First-principles data

AlGa4AsN6 in R3, rhombohedral | DD-RSH-CAM | calculated Eg^dir: 2.671 eV
chromium(III) oxide chloride, two-dimensional structure, uniaxially strained in-plane by +1%, normal to a shortest lattice vector, remaining dimensions unchanged | PBEsol+U | maximum local spin moment: 3.058 Bohr magnetons | energy relative to the unstrained structure: 1.046 meV per atom | in-plane uniaxial stress (+ tensile, − compressive): 1.780 N/m
lead zirconate titanate 50/50 in P4/mmm, tetragonal | rSCAN | directional harmonic mean hole mass ⟨1/mh*⟩⁻¹: 0.468 m_0
CoAu4Ni2Cu in P4mm | r2SCAN meta-GGA (remark: doubtful) | second-order elastic constant C44: 77.06 GPa | Poisson's ratio from the Hill-averaged bulk and shear moduli: 0.400 | polycrystalline P-wave velocity: 3.733 km s⁻¹ | polycrystalline shear wave velocity: 1.522 km s⁻¹ | Debye temperature (elastic): 211.4 K
MoLi2Na2O4 in C2/m, monoclinic | DFT (PBEsol) | lattice parameter a: 10.71 Å | cell length b: 3.191 Å | cell parameter along the c axis: 7.608 Å | density: 3.554 g/cc | mean NN distance: 2.030 Å | interaxial angle β in the conventional cell: 127.8 degrees
PdPtCo2 in Pmmm, orthorhombic | PET-OMat-S (machine-learned potential) (remark: without LO-TO splitting) | highest optical phonon frequency at Γ: 213 cm-1
VCdI4 in C2/m | HSE06+D3(BJ) | net magnetization: 0.5 Bohr magnetons per atom
Pd3Ge in P63/mmc, hexagonal | r2SCAN meta-GGA | DOS near EF (about ±0.2 eV): 0.320 states/eV per atom